Simulation summary

crystal, case, method, remark, result
"substitutionally Al-doped MgZnO2 (Pmc21, 12.5% of Zn sites, 2.6×10²¹ cm⁻³)", "ordered alloy, periodic array of neutral dopants, at the undoped r2SCAN lattice, no spin-orbit coupling", HSE06 on r2SCAN geometries, this method missed its lab check, "calculated carrier-induced bandgap shift at matched electron density (undoped host, uniform neutralising background) -0.304 eV; absorption-edge upshift ΔE (undoped host + jellium, same electron concentration n) 1.417 eV; Drude effective mass of the pure host with as many conduction electrons on a homogeneous positive background 0.547 m0; intraband plasma frequency of the pure host at equal electron doping with a homogeneous neutralizing background 2.58 eV"
GaSb (F-43m) at a substitutional Be doping level of 5.5×10²⁰ cm⁻³ (Ga-site dopant fraction x = 3.12%), "periodic array of neutral dopants, at the undoped r2SCAN+rVV10 lattice, no spin-orbit coupling", LAK on r2SCAN geometries, the same calculation in HSE06 missed its lab check, calculated E_g(charged) − E_g(neutral) for the undoped host with as many holes in jellium -0.005 eV; absorption-edge blueshift for the pristine host with as many holes and a uniform compensating background 0.466 eV; optical effective mass of the undoped host with the same number of holes in a jellium background 0.326 m0; bare plasma frequency ω_p of the pristine host at equal hole density in a uniform neutralising background 1.52 eV
CdTe (F-43m) at a substitutional As doping level of 2.3×10²⁰ cm⁻³ (Te-site dopant fraction x = 1.56%), "periodic array of neutral dopants, at the undoped r2SCAN+rVV10 lattice, no spin-orbit coupling", LAK on r2SCAN geometries, the same calculation in HSE06 missed its lab check, calculated E_g(charged) − E_g(neutral) for the undoped host with as many holes in jellium 0.003 eV; absorption-edge blueshift for the pristine host with as many holes and a uniform compensating background 0.167 eV; optical effective mass of the undoped host with the same number of holes in a jellium background 0.605 m0; bare plasma frequency ω_p of the pristine host at equal hole density in a uniform neutralising background 0.717 eV
cubic BN (F-43m) with a 1.56% Si fraction on the B sublattice (1.3×10²¹ cm⁻³), "periodic array of neutral dopants, at the undoped r2SCAN lattice, no spin-orbit coupling", LAK on r2SCAN geometries, the same calculation in HSE06 missed its lab check, "calculated carrier-induced bandgap shift at matched electron density (undoped host, uniform neutralising background) -0.022 eV; Drude effective mass of the pure host with as many conduction electrons on a homogeneous positive background 0.425 m0; intraband plasma frequency of the pure host at equal electron doping with a homogeneous neutralizing background 2.08 eV"